Computed values

| Formula | Space group | System | Functional | Result |
|---|---|---|---|---|
| Ba2RuCoO6 | Fm-3m | - | DFT-PBEsol | refractive index at 589 nm 2.676; refractive index at 193 nm 1.881; extinction coefficient at 193 nm 0.385 |
| KAgCl3 | R-3c | initial symmetry R3c | DFT-r2SCAN | refractive index at 589 nm 0.740; extinction coefficient at 589 nm 0.911; refractive index at 193 nm 1.744; extinction coefficient at 193 nm 0.474 |